compound, space group, system, functional, remark, result
intermetallic Ti₂Co₃Ir₂Pt, C2/m, -, r2SCAN, -, transverse speed of sound in a polycrystal 3.418 km/s; elastic Debye temperature 480.4 K
Ca2ZnGa6, C2/m, "(110) surface, 15.1 Å film", PBEsol, -, surface energy 0.89 J/m²
intermetallic Hf₃Zn₂, P4/mmm, "(101)-oriented surface, 9.5 Å film", HSE06, doubtful: it includes the strain energy of another functional's geometry, surface energy 1.96 J/m²
gold bismuth fluoride (AuBi₂F₁₂), P1̄, -, optB88-vdW, -, density of states within about 0.4 eV of the Fermi level 0.224 states/eV per atom